First-principles data

With BEEF-vdW on rev-vdW-DF2 geometries, we obtain for an ordered monolayer of the carboxylic acid C12H25NO2 (R-COOH → RCOO* + ½ H2, R = 11-aminoundecyl) on unmodified copper (111) (remark: not checked against measurements; a small difference, which magnifies errors) a reaction energy per added molecule (on going from 3.64 to 4.55 per nm², negative if favourable) of -1.1 eV and a reaction energy per added molecule (on going from 4.55 to 5.21 per nm², negative if favourable) of 0.8 eV.
With r2SCAN+rVV10, we obtain for an inhibitor layer of (3-aminopropyl)triethoxysilane (bound by APTES + OH* → SiC9H22NO3* + H2O) on amorphous Al2O3 with 7.2 OH per nm² (1.11 nm² cell) (remark: this method missed its lab check on layers' densities and losses; another form of the layer is likelier; one patch of a glass that a learned potential made; some protons have moved; the slab has a lower form) a reaction energy per added molecule (from 0 to 0.9 per nm²) of -0.77 eV and a reaction energy per added molecule (from 0.9 to 1.8 per nm²) of -0.36 eV.
With optB88-vdW on rev-vdW-DF2 geometries, we obtain for an ordered monolayer of the sulfonic acid C10H5F17O3S (R-SO3H → RSO3* + H*, R = 1H,1H,2H,2H-perfluorodecyl, H* on a surface anion) on pristine m-HfO2(-111) (remark: not checked against measurements; a small difference, which magnifies errors) a reaction energy per added molecule (on going from 2.29 to 3.44 per nm², negative if favourable) of -3.7 eV.
Calculations on an inhibitor layer of butanethiol (bound by BuSH + OH* → C4H9S* + H2O) on wurtzite-type CoO(0001) surface with a bridging OH coverage of 5.7 nm⁻² (model of the native oxide of Co) (1.40 nm² of surface per supercell) with optB88-vdW//r2SCAN+rVV10 (remark: r2SCAN+rVV10 missed its lab check on layers' densities and losses; this method nearly closes the oxide's gap) yield a reaction energy per added molecule (from 4.3 to 5 per nm²) of -1.74 eV and a reaction energy per added molecule (from 5 to 5.7 per nm²) of -1.21 eV.
With optB88-vdW//r2SCAN+rVV10, we obtain for an inhibitor layer of octylphosphonic acid (bound by OctPO3H2 → PC8H18O3* + ½ H2) on bare Mo(110) slab (1.54 nm² of surface per supercell) (remark: r2SCAN+rVV10 missed its lab check on layers' densities and losses; its electronic state is in doubt) a reaction energy per added molecule (from 5.9 to 6.5 per nm²) of 6.99 eV.
With optB88-vdW on rev-vdW-DF2 geometries, we obtain for an ordered monolayer of the carboxylic acid C7H6O2 (R-COOH → RCOO* + H*, R = phenyl, H* on a surface anion) on pristine m-WO3(001) (remark: not checked against measurements; a small difference, which magnifies errors; at one density or more, protons moved, so the layer isn't quite the equation's product) a reaction energy per added molecule (on going from 1.84 to 3.69 per nm², negative if favourable) of -2.0 eV.
With BEEF-vdW on rev-vdW-DF2 geometries, we obtain for an ordered monolayer of the phosphonic acid C11H25O4P (R-PO(OH)2 → RPO3H* + H*, R = 11-hydroxyundecyl, H* on a surface anion) on bare (101) surface of anatase TiO2 (remark: not checked against measurements; a small difference, which magnifies errors) a reaction energy per added molecule (on going from 2.58 to 3.45 per nm², negative if favourable) of -2.6 eV.
With rev-vdW-DF2, we obtain for an ordered monolayer of the amine C18H39N (R-NH2 → RNH2*, R = octadecyl) on pristine m-ZrO2(-111) (remark: not checked against measurements; a small difference, which magnifies errors) a reaction energy per added molecule (on going from 2.25 to 4.51 per nm², negative if favourable) of -2.0 eV.
Calculations on an inhibitor layer of (dimethylamino)trimethylsilane (bound by SiMe3(NMe2) + H* → SiC3H9* + C2H7N) on amorphous Si2N2O surface terminated with 1.7 NH2, 3.4 OH and 3.4 NH groups per nm² (1.18 nm² of surface per supercell) with optB88-vdW//r2SCAN+rVV10 (remark: r2SCAN+rVV10 missed its lab check on layers' densities and losses; one patch of a glass that a learned potential made; the slab has a lower form) yield a reaction energy per added molecule (from 0 to 0.8 per nm²) of -1.05 eV, a reaction energy per added molecule (from 0.8 to 1.7 per nm²) of -0.92 eV, a reaction energy per added molecule (from 1.7 to 2.5 per nm²) of -0.53 eV and a reaction energy per added molecule (from 2.5 to 3.4 per nm²) of 0.13 eV.
Calculations on an inhibitor layer of butylphosphonic acid (bound by BuPO3H2 + OH* → PC4H10O3* + H2O) on amorphous Ta2O5 with 4.7 OH/nm² (1.27 nm² of surface per supercell) with ωB97M-V//r2SCAN+rVV10 (remark: r2SCAN+rVV10 missed its lab check on layers' densities and losses; one patch of a glass that a learned potential made; sensitive to the site; the slab has a lower form) yield a reaction energy per added molecule (from 0 to 0.8 per nm²) of -1.68 eV, a reaction energy per added molecule (from 0.8 to 1.6 per nm²) of -1.31 eV, a reaction energy per added molecule (from 1.6 to 2.4 per nm²) of -1.41 eV, a reaction energy per added molecule (from 2.4 to 3.1 per nm²) of -1.04 eV, a reaction energy per added molecule (from 3.1 to 3.9 per nm²) of -1.44 eV and a reaction energy per added molecule (from 3.9 to 4.7 per nm²) of -0.84 eV.
Calculations on an ordered monolayer of the alkyne C20H38 (R-C≡CH → RCC* + ½ H2, R = octadecyl) on unmodified ruthenium (0001) with rev-vdW-DF2 (remark: not checked against measurements; a small difference, which magnifies errors) yield a reaction energy per added molecule (on going from 3.97 to 4.54 per nm², negative if favourable) of -3.1 eV and a reaction energy per added molecule (on going from 4.54 to 5.29 per nm², negative if favourable) of -3.3 eV.
With optB88-vdW//r2SCAN+rVV10, we obtain for an inhibitor layer of isopropanol (bound by iPrOH → C3H7O* + H*, opening a bond of the surface) on amorphous SiO2 with 4.1 OH/nm² (1.45 nm² of surface per supercell) (remark: r2SCAN+rVV10 missed its lab check on layers' densities and losses; one patch of a glass that a learned potential made; sensitive to the site; the slab has a lower form; this layer may not form) a reaction energy per added molecule (from 0 to 0.7 per nm²) of -1.52 eV.
With BEEF-vdW on rev-vdW-DF2 geometries, we obtain for an ordered monolayer of the thiol C2H6S (R-SH → RS* + ½ H2, R = ethyl) on unmodified tungsten (110) (remark: not checked against measurements; a small difference, which magnifies errors) a reaction energy per added molecule (on going from 3.54 to 4.04 per nm², negative if favourable) of -1.7 eV and a reaction energy per added molecule (on going from 4.04 to 4.72 per nm², negative if favourable) of -2.0 eV.
Calculations on an ordered monolayer of the thiol C6H5F9S (R-SH → RS* + H*, R = 1H,1H,2H,2H-perfluorohexyl, H* on a surface anion) on bare Cu2O(111) with r2SCAN+rVV10 on rev-vdW-DF2 geometries (remark: not checked against measurements; a non-stoichiometric surface may be more stable; a small difference, which magnifies errors; at one density or more, includes a rearrangement of the surface) yield a reaction energy per added molecule (on going from 1.61 to 2.15 per nm², negative if favourable) of -2.6 eV and a reaction energy per added molecule (on going from 2.15 to 3.23 per nm², negative if favourable) of -1.9 eV.
With r2SCAN+rVV10 on rev-vdW-DF2 geometries, we obtain for an ordered monolayer of the thiol C18H38S (R-SH → RS* + H*, R = octadecyl, H* on a surface anion) on bare rutile SnO2(110) (remark: not checked against measurements; sensitive to the slab's thickness; a small difference, which magnifies errors) a reaction energy per added molecule (on going from 2.33 to 3.11 per nm², negative if favourable) of -3.1 eV.
Calculations on an inhibitor layer of butanethiol (bound by BuSH → C4H9S* + ½ H2) on bare Co(0001) (1.47 nm² cell) with r2SCAN+rVV10 (remark: this method missed its lab check on layers' densities and losses) yield a reaction energy per added molecule (from 0 to 0.7 per nm²) of -2.10 eV, a reaction energy per added molecule (from 0.7 to 1.4 per nm²) of -2.06 eV, a reaction energy per added molecule (from 1.4 to 2 per nm²) of -2.08 eV, a reaction energy per added molecule (from 2 to 2.7 per nm²) of -2.13 eV, a reaction energy per added molecule (from 2.7 to 3.4 per nm²) of -1.83 eV and a reaction energy per added molecule (from 3.4 to 4.1 per nm²) of -1.83 eV.